First-principles data

compound & system & functional & remark & result \\
\hline
Si2(ads) → 2 Si(ads) on mixed-terminated (Al/Rh) RhAl(110) & - & r²SCAN+rVV10//rev-vdW-DF2 & the same calculation in rev-vdW-DF2 missed its lab check; an adsorbate's atoms are at most weakly bonded to each other & activation energy from the adsorbed reactant 0.09 eV \\
the reaction MoCp2* → Mo(cyclo[CCHCHCHCH])(Cp)* + H* on Mo(111) & - & optB88-vdW//rev-vdW-DF2 & the same calculation in rev-vdW-DF2 missed its lab check & activation energy from the adsorbed reactant 0.68 eV \\
SiCl2SiCl3* → SiCl3* + SiCl2* on the Si-terminated ZrSi2(021) surface (c < a < b) & - & r²SCAN+rVV10//rev-vdW-DF2 & the same calculation in rev-vdW-DF2 missed its lab check & activation energy from the adsorbed reactant 0.96 eV \\
the reaction Rh(CH3C(O)CHC(CH2)O)(C2H4)2* → Rh(C2H4)2* + CH3C(O)CHC(CH2)O* on Rh(111) & - & rev-vdW-DF2 & this method missed its lab check & activation energy from the adsorbed reactant 0.43 eV \\
reaction Ti(CH3CH(CH3)O)3(NH3)* → Ti(CH3CH(CH3)O)3* + NH3* on N/Ti-terminated TiN(100) & - & optB88-vdW//rev-vdW-DF2 & the same calculation in rev-vdW-DF2 missed its lab check; the saddle is mainly another motion than the bond's breaking & activation energy from the adsorbed reactant 0.28 eV \\
the reaction CH2OH* → HCHO* + H* on Si-terminated C49-TiSi2(021) (axes a < c < b) & - & RPBE//rev-vdW-DF2 & - & activation energy from the adsorbed reactant 0.77 eV \\
the reaction CNH* → CN* + H* on Ru(10-11) & - & optB88-vdW//rev-vdW-DF2 & the same calculation in rev-vdW-DF2 missed its lab check & activation energy from the adsorbed reactant 0.77 eV \\
reaction Al(acac)(CH3)* → Al(acac)* + CH3* on Co(0001) & acac: acetylacetonate & r²SCAN+rVV10//rev-vdW-DF2 & the same calculation in rev-vdW-DF2 missed its lab check & activation energy from the adsorbed reactant 1.02 eV \\
reaction Al(dmap)Cl2* → Al(dmap)Cl* + Cl* on Al/Ni-terminated NiAl(110) & dmap: 1-dimethylamino-2-propoxide & r²SCAN+rVV10//rev-vdW-DF2 & the same calculation in rev-vdW-DF2 missed its lab check; an adsorbate has partly split; the saddle has no imaginary mode on a rigid slab; the top lies below the separated reactants or products & activation energy from the adsorbed reactant 0.00 eV \\
Co(PF2)(PF3)* dissociation into Co(PF2)* and PF3* on the Al/Co-terminated CoAl(110) surface & - & r²SCAN+rVV10//rev-vdW-DF2 & the same calculation in rev-vdW-DF2 missed its lab check; the saddle has no imaginary mode on a rigid slab; the energy of spin polarization is rev-vdW-DF2's; may be too high, as its change with spin is borrowed; an earlier saddle may be higher; the slab's lower magnetic state isn't used & activation energy from the adsorbed reactant 0.02 eV \\
reaction NbH3Cp2* → NbH3(cyclo[CCHCHCHCH])(Cp)* + H* on Si-terminated NbSi2(10-12) & - & r²SCAN+rVV10//rev-vdW-DF2 & the same calculation in rev-vdW-DF2 missed its lab check; the barrier may be far too high, as the path may not begin at the reactant's lowest pose & activation energy from the adsorbed reactant 0.46 eV; transition-state energy relative to the gas-phase reactant -1.18 eV \\
the reaction SiH4* → SiH3* + H* on Ni/Si-terminated NiSi(111) & - & optB88-vdW//rev-vdW-DF2 & the same calculation in rev-vdW-DF2 missed its lab check; the saddle is mainly another motion than the bond's breaking & activation energy from the adsorbed reactant 0.25 eV; transition-state energy relative to the gas-phase reactant -0.06 eV \\
Al(CH3CH(CH2)CH3)I* → AlI* + CH3CH(CH2)CH3* on the Al-terminated γ-TiAl(110) surface & - & optB88-vdW//rev-vdW-DF2 & the same calculation in rev-vdW-DF2 missed its lab check & activation energy from the adsorbed reactant 0.45 eV \\
reaction Si2H6* → 2 SiH3* on Si-terminated hexagonal MoSi2(10-11) & - & optB88-vdW//rev-vdW-DF2 & the same calculation in rev-vdW-DF2 missed its lab check; the saddle is mainly another motion than the bond's breaking & activation energy from the adsorbed reactant 0.94 eV; transition-state energy relative to the gas-phase reactant 0.47 eV \\
surface reaction CH3NC(CH2)NCH3(a) → CH3NCCH2(a) + CH3N(a) over Si-terminated IrSi(011) (axes b < a < c) & - & r²SCAN+rVV10//rev-vdW-DF2 & the same calculation in rev-vdW-DF2 missed its lab check & activation energy from the adsorbed reactant 1.15 eV \\
surface decomposition of CH3N* to CH2N* + H* on the Al termination of Al3Ti(110) & - & RPBE//rev-vdW-DF2 & - & activation energy from the adsorbed reactant 1.25 eV \\
the reaction OH* → H* + O* on Si-terminated PtSi(011) (axes b < a < c) & - & RPBE//rev-vdW-DF2 & - & activation energy from the adsorbed reactant 1.61 eV \\
reaction Mo(N(CH3)2)N* → Mo(N(CH3)2)* + N* on Mo/N-terminated β-Mo2N(001) & - & RPBE//rev-vdW-DF2 & - & activation energy from the adsorbed reactant 1.43 eV \\
reaction SiH2F(a) → SiHF(a) + H(a) on RhSi(011) in the MnP structure with Si termination (axes b < a < c) & - & optB88-vdW//rev-vdW-DF2 & the same calculation in rev-vdW-DF2 missed its lab check; the saddle is mainly another motion than the bond's breaking & activation energy from the adsorbed reactant 0.18 eV \\
the reaction IrCp(CO)2* → Ir(cyclo[CCHCHCHCH])(CO)2* + H* on Al/Ir-terminated IrAl(110) & - & RPBE//rev-vdW-DF2 & - & activation energy from the adsorbed reactant 0.90 eV; transition-state energy relative to the gas-phase reactant -0.33 eV \\
the reaction Hf(CH3NCH2)(N(CH3)2)* → Hf(N(CH3)2)* + CH3NCH2* on Hf/N-terminated HfN(100) & - & r²SCAN+rVV10//rev-vdW-DF2 & the same calculation in rev-vdW-DF2 missed its lab check; the program warned about an electronic state; the saddle has no imaginary mode on a rigid slab & activation energy from the adsorbed reactant 1.81 eV \\
cyclo[CH2CH2CH2CH2CH2CH2CHCH]* to cyclo[CH2CH2CH2CHCH2CH2CHCH]* + H* over Al-terminated θ-CuAl2(001) & - & rev-vdW-DF2 & this method missed its lab check & activation energy from the adsorbed reactant 1.88 eV; transition-state energy relative to the gas-phase reactant 0.68 eV \\
surface reaction CHCHCHCHCHCHCCH_ads → CHCHCHCHCHCHCC_ads + H_ads on single-crystal Cu(111) & - & optB88-vdW//rev-vdW-DF2 & the same calculation in rev-vdW-DF2 missed its lab check & activation energy from the adsorbed reactant 1.38 eV \\
CH2NH2* fragmentation step giving CH2* + NH2* on an W(110) slab & - & rev-vdW-DF2 & this method missed its lab check & activation energy from the adsorbed reactant 0.77 eV \\